At the r²SCAN level, intermetallic V2AgAl (space group P4/nmm) shows a largest atomic magnetic moment of 1.95 μ_B, a net magnetization of 0.04 T and a magnitude of the spin polarisation of the Fermi-level density of states of 5 %.
According to r²SCAN, VBeSi4 (vanadium beryllium silicide) (space group I4/mcm) has a shear elastic modulus of 40 GPa and a modulus of elasticity in tension of 107 GPa.
At the r2SCAN+rVV10 level, Mg2HgO3 (magnesium mercury oxide) (space group P3m1) shows a mean atomic volume of 12.9 Å3/atom.
At the r²SCAN level, the (001) surface plane of BaBi2O5 (barium bismuth oxide) (space group Cmcm) shows a surface energy σ of 0.57 J/m2.